First-principles data

When Cd₂ZnSeTe₂ (space group No. 156) (biaxial ε∥ = +1.6%, (101̄0) plane) is calculated with DFT (PBEsol), the cell volume per atom is 30.5 A^3/atom.
We ran DFT (PBE) on calcium bismuth niobium oxide (Ca₂BiNbO₆) (space group No. 87) and found that its electron band mass is 0.60 m_0.